Simulation summary

formula; symmetry; system; method; remark; log10 of the dissolved n-type dopant concentration (atoms/cm³)
Ti₂Sr₂BaO₇; I4/mmm; put: La, on: Sr, density: saturated, kelvin: 300, level: hse06-edges; py-sc-fermi, on r2SCAN's energies with HSE06's band edges; or more; 20.8